First-principles data

Compound & Space group & System & Functional & Remark & Result \\
\hline
SbHI + H channel of gas-phase SbH2I dissociation & - & - & r²SCAN-D4//ωB97X-D3(BJ) & not checked against measurements & bond dissociation energy (BDE) at 0 K 2.57 eV \\
cubic BN & - & defect pair of the H interstitial and the H interstitial, in the q = 0 charge state & r²SCAN & such values missed their lab check & initial-state N 1s core-level binding-energy shift relative to the perfect crystal, averaged over 3 atoms 1.5 Å from the defect center 0.07 eV; initial-state N 1s core-level binding energy shift relative to the pristine crystal for an atom 2.3 Å from the defect center 0.28 eV; initial-state N 1s core-level binding-energy shift relative to the perfect crystal, averaged over 3 atoms 2.7 Å from the defect center -0.08 eV \\
a free-standing (101) film of 8 cation layers cut from polar orthorhombic (Pca21) Hf0.5Zr0.5O2 & - & polar axis c, Hf and Zr in alternate planes, with 1 H2O taken up on each face and 1 × (H⁺ taken off on the positive face and H⁺ added on the negative face) per 37 Å² cell & r²SCAN on r²SCAN+rVV10 geometries & not checked against measurements & surface energy per unit area (mean of both faces, relative to the crystal and free H2O at 0 K) 0.9 J/m2; formation energy relative to monoclinic P21/c bulk and gas-phase H2O at 0 K 306.7 meV per cation; relative energy of the parent bulk polymorph, referenced to bulk monoclinic P21/c 54.6 meV per cation; ΔE per cell for H2O uptake by the bare film (ΔE < 0 is favorable) -4.930 eV \\
YAG (Y3Al5O12) & - & Ru replacing Y & r²SCAN with HSE06 band edges & the carriers may be the host's own; a charge may not be stable & upper limit of the stable charge-state range 3 e \\
interstitial H in a non-crystalline In-Ga-Zn mixed oxide (In:Ga:Zn = 1:1:4 by moles of metal) & - & model 6 (156 atoms/cell) & r²SCAN + transition-state theory & a learned potential made the glass; the activation energy is too high, to judge by measurements & log10 D (cm²/s) at 100 °C, q = +1 -16.3; log10 D (cm²/s) at 200 °C, q = +1 -13.1; log10 D (cm²/s) at 300 °C, q = +1 -10.9; log10 D (cm²/s) at 400 °C, q = +1 -9.4 \\
amorphous In-Ga-Zn-O (In:Ga:Zn = 5:1:3) & - & O atom (bonded to 3 In and 1 Zn; 3.74 Å from the defect) at an O vacancy (charge 0; the missing O was bonded to 4 In; nearest metals In at 1.8 Å, In at 2.2 Å, In at 2.3 Å, In at 2.5 Å and In at 3.7 Å) & r²SCAN & not checked against measurements; a learned potential made the glass; with the core hole its sign may differ & initial-state O 1s binding energy relative to the average for oxygen in the defect-free film -0.14 eV; ΔE_B(O 1s, initial state) with respect to the same site in the defect-free cell -0.07 eV \\
amorphous In-Ga oxide (In:Ga = 1:1) & - & O atom (bonded to 4 In at 2.19 to 2.38 Å), defect-free, quenched sample 3 & r²SCAN with semicore states & such values missed their lab check; a learned potential made the glass & ¹⁷O quadrupole coupling C_Q (eQV_zz/h) -1.43 MHz \\
Mo substitutional at the Pt site of freestanding single-layer 1T-PtSe2 & - & - & rev-vdW-DF2 & not checked against measurements & formation energy when neutral (from bcc Mo and fcc Pt) 0.94 eV \\
FeOF + F channel of gas-phase FeOF2 dissociation & - & - & B2GP-PLYP-D3(BJ)//ωB97X-D3(BJ) & not checked against measurements; the double hybrid and the other functionals disagree; spin-contaminated; an electronic state is unsure; a ground state's spin is unsure & bond dissociation energy (BDE) at 0 K 2.14 eV \\
dissociation of adsorbed Mo(cyclo[CCHCHCHCHCH])(CO)3 into Mo(CO)3* and cyclo[CCHCHCHCHCH]* on Mo(110) & - & - & RPBE//rev-vdW-DF2 & this method puts whole depositions too far uphill & energy of reaction with all species adsorbed separately -0.20 eV \\
SrNi3Ge2 (strontium nickel germanide) & P63/mmc & - & LAK & not checked against measurements & ρ₀λ product along a (constant mean free path approximation) 9.11 ×10⁻¹⁶ Ω m²; ρλ along the c axis at constant λ 130 ×10⁻¹⁶ Ω m²; (ρ₀λ)_avg, average over transport directions, constant mean free path 13.2 ×10⁻¹⁶ Ω m² \\
missing O atom with 2 H atoms added, near the boundary of amorphous Al2O3 on amorphous InGaZn4O7 & - & 2.2 Å deep in a-InGaZn4O7, measured from interface 1 & HSE & one site in one model; the passivant doesn't stay bonded at the defect & total spin moment in charge state +4 0.00 Bohr magnetons \\
reaction of [Co(H2O)6]³⁺ with C6H4N3⁻ in water to give [Co(C6H4N3)(H2O)5]²⁺ and H2O & - & ligand, in any protonation state: benzotriazole & r²SCAN-D4/SMD//B3LYP-D4 with no outer waters & the same calculation in ωB97M-V/SMD missed its lab check; the method's mean absolute error on like measurements is 8.8 log units; a ligand is largely a radical, so the oxidation state is only formal & log10 of the complex formation constant at 25 °C 16.7 \\
amorphous In-Ga-Zn-O (In:Ga:Zn = 2:1:1) & - & O atom (bonded to 3 In and 1 Zn at 1.93 to 2.34 Å), melt-quench model no. 2, without defects & LAK on r²SCAN geometries & such values missed their lab check; a learned potential made the glass & ¹⁷O quadrupole coupling C_Q (eQV_zz/h) -1.83 MHz \\
amorphous-phase InGaZnO4 & - & O atom (neighbours Ga at 1.95 Å (which has 4 O), In at 2.12 Å (4 O), In at 2.18 Å (5 O), In at 2.41 Å (4 O); 2.93 Å from the defect) at an O vacancy (charge +1; the missing O was bonded to 2 In and 1 Ga; nearest metals In at 2.1 Å, In at 2.2 Å, Ga at 3.0 Å, In at 3.2 Å and Ga at 3.5 Å) & HSE06 on r²SCAN geometries & not checked against measurements; a learned potential made the glass; it may ionize in a larger cell; this form is never the stable one in HSE06 & A_iso(¹⁷O) -155 MHz; smallest-magnitude principal component of the oxygen-17 hyperfine interaction -140 MHz; ¹⁷O HFC tensor principal value of intermediate magnitude -141 MHz; principal value of A(¹⁷O) with the largest magnitude -185 MHz \\
ClF3 adsorbate on hexagonal La2O3(0001) bearing 10.0 OH per nm² from hydroxylation & - & coverage 0.83 per nm², reacted: split into F2Cl (on La) and F (on La), 1 Cl-F bond opened & RPBE-D3//r²SCAN+rVV10 & not checked against measurements; one of several forms of this termination; the surface is metastable, as it has a lower form; other products may be lower & reactive adsorption energy E_ads vs. gas-phase adsorbate (more negative = stronger binding) -4.31 eV \\
amorphous ZrO2 & - & one N2 molecule, at one cell's lowest site, centred 2.01 Å from the nearest atom of the undisturbed glass, closest contact N to Zr 2.41 Å & r²SCAN on r²SCAN+rVV10 geometries & not checked against measurements; a learned potential made the glass; for the intact gas, which may also react with the glass & solution energy (relative to the free gas, negative if bound) 1.32 eV \\
polar orthorhombic (Pca21) HfO2 with Al on 18.8% of the cation sites and compensating vacancies on 4.69% of the O sites & - & stress-free, one quasi-random Hf26Al6O61 cell & DFT-LDA & the polar phase is strongly distorted & mean static dielectric constant at fixed strain 25.5; clamped static relative permittivity along a (long axis) 18.8; static dielectric constant along b at fixed strain 24.8; static dielectric constant along the polar c axis at fixed strain 32.7 \\
theta-Al2O3 & - & Cu hopping between interstitial positions, path: the lowest for long-range travel along one line, charge +1 & HSE & not checked against measurements & lowest principal value of the elastic dipole difference, saddle point minus orientation-averaged ground state (positive = expansive) -0.9 eV; middle eigenvalue of ΔP = P_saddle − ⟨P_ground state⟩, with ⟨ ⟩ the average over orientations (positive for lattice expansion) -0.8 eV; maximum eigenvalue of the elastic dipole difference P_saddle − ⟨P_gs⟩, with ⟨ ⟩ the average over orientations (positive = expansive) 0.0 eV \\
monoclinic HfO2 & P21/c & defect pair of Mg replacing Hf and a missing O atom, charge -1, spin 1/2, on the O site with 3 Hf at a mean 2.08 Å, about C1 symmetry, nucleus: Hf with 7 O at 2.05 to 2.25 Å, 3.38 Å from the atom with the most spin & HSE & - & net unpaired spin inside the atomic Voronoi polyhedron 0.007 electrons; spin-up minus spin-down s occupation in the atom's PAW sphere 0.001 electrons; d-orbital spin population in the atom's PAW sphere 0.007 electrons \\
gas-phase reaction AlMeCl2(NHMe2) → AlMeCl2 + HNMe2 & - & - & ωB97M-V//PBE0-D3(BJ) & this method missed its lab check & bond dissociation enthalpy (BDE) at 298 K 155.7 kJ/mol; reaction Gibbs energy, Δ_rG, at T = 298 K and p = 1 bar 105 kJ/mol; reaction Gibbs energy, Δ_rG, at T = 500 K and p = 1 bar 71 kJ/mol; reaction Gibbs energy, Δ_rG, at T = 700 K and p = 1 bar 37 kJ/mol \\
Ti(CH3NCH2)(N(CH3)2)2Cp adsorbed on Si-terminated TiSi(210) (axes b < c < a) & - & - & rev-vdW-DF2 & some starts fell apart, so it may be short-lived & net Bader charge of the adsorbate -0.45 e; adsorption-induced work function change at a coverage of one adsorbate per 1.95 nm² -1.05 eV; harmonic ν_max of the adsorbate 3152 1/cm \\
gaseous Ru(OH) & - & name: hydroxoruthenium & PBE0-D3(BJ)//ωB97X-D3(BJ) & not checked against measurements; not a one-electron transition, so may not be a spectrum's first strong band & vertical electron affinity 0.80 eV \\
TiN(111) fully covered by NH groups sitting where the next N atoms would be & - & reaction N-H* + RuO4 → N-RuO3(OH)*, surface cell area 0.93 nm², p = 10 Pa & transition-state theory on r²SCAN+rVV10 & this method missed its lab check on sticking probabilities; a structure isn't fully relaxed; includes a rearrangement of the surface; other bonds change too; the product can fall back, so it assumes a further step that takes 1 s & log10 of the net rate per site in s⁻¹ at 150 °C, for this reaction in the absence of competing ones 3.7; log10 of the net rate per site in s⁻¹ at 250 °C, for this reaction in the absence of competing ones 3.0; log10 of the net rate per site in s⁻¹ at 350 °C, for this reaction in the absence of competing ones 2.4; log10 of the net rate per site in s⁻¹ at 450 °C, for this reaction in the absence of competing ones 2.0 \\